Calculated properties

Q: What does PBE0-D3(BJ)//ωB97X-D3(BJ) give for the gas-phase ion-pair formation e⁻ + Si(OH)(OEt) → Si(OH)⁺ + OEt⁻ + e⁻ (remark: not checked against measurements)?
A: The E<sub>th</sub> (thermochemical, 0 K) is 9.85 eV.

Task: estimate the HSE06-D3(BJ)//r2SCAN+rVV10 result for the reaction HfCl4 → HfCl3* + Cl* on a-TiO<sub>2</sub> slab with 4.1 surface OH per nm² (1.46 nm² of surface per supercell) (remark: not checked against measurements; one patch of a glass that a learned potential made; other bonds change too).
Answer: reaction energy with the products still adsorbed, referenced to the separated reactants -1.84 eV